Computed values

SiO2(101) surface in the α-cristobalite phase with a silanol number of 4.9 OH/nm² (single silanols), etch step (*O)3Si(OCH3) + H2O(g) → (*O)3Si(OH) + CH3OH(g) (H2O replacing OCH3), 1.63 nm² cell by transition-state theory on HSE06-D3(BJ)//r2SCAN+rVV10 with a ωB97M-V cluster correction (remark: r2SCAN+rVV10 missed its lab check on barriers) -> log10 of the forward rate per vacant site (s⁻¹) from the gas at a reactant partial pressure of 1 Torr and 25 °C -14.9, log10 of the forward rate per vacant site (s⁻¹) from the gas at a reactant partial pressure of 1 Torr and 250 °C -7.9, log10 of the forward rate per vacant site (s⁻¹) from the gas at a reactant partial pressure of 1 Torr and 600 °C -4.0, log10 k (k in s⁻¹, reaction from the adsorbed state, 25 °C) -14.4, log10 k (k in s⁻¹, reaction from the adsorbed state, 250 °C) -3.0, log10 k (k in s⁻¹, reaction from the adsorbed state, 600 °C) 3.0
(111) surface of silicon with every outermost atom terminated by a single hydrogen atom, etch step (*Si)GeH2(OH) + HCl(g) → *SiH + GeH2Cl(OH)(g) (HCl breaking the last Ge-Si back bond), 1.15 nm² cell by transition-state theory on HSE06-D3(BJ)//r2SCAN+rVV10 (remark: r2SCAN+rVV10 missed its lab check on barriers) -> log10 of the forward rate per vacant site (s⁻¹) from the gas at a reactant partial pressure of 1 Torr and 25 °C -20.7, log10 of the forward rate per vacant site (s⁻¹) from the gas at a reactant partial pressure of 1 Torr and 250 °C -10.7, log10 of the forward rate per vacant site (s⁻¹) from the gas at a reactant partial pressure of 1 Torr and 600 °C -5.3, log10 k (k in s⁻¹, reaction from the adsorbed state, 25 °C) -17.8, log10 k (k in s⁻¹, reaction from the adsorbed state, 250 °C) -4.9, log10 k (k in s⁻¹, reaction from the adsorbed state, 600 °C) 1.9
unrelaxed (coherent) Si0.5Ge0.5(001)-(2×1) layer with the in-plane lattice of Si, −2.0% strain, Cl-terminated surface, reaction H2(g) + Cl* → H* + HCl(g) (exchange with a surface group; the two bonds swap partners) at a surface Si atom, 2.36 nm² cell by transition-state theory on ωB97M-V//r2SCAN+rVV10 with a CCSD(T) cluster correction (remark: not checked against measurements; one random arrangement of the alloy) -> log10 of the rate in s⁻¹ per unoccupied site for gas-phase reactant at 1 Torr crossing the barrier at 400 °C -11.8, log10 of the rate in s⁻¹ per unoccupied site for gas-phase reactant at 1 Torr crossing the barrier at 600 °C -8.1, log10 of the rate in s⁻¹ per unoccupied site for gas-phase reactant at 1 Torr crossing the barrier at 800 °C -5.8, log10 of the rate in s⁻¹ per unoccupied site for gas-phase reactant at 1 Torr crossing the barrier at 1000 °C -4.1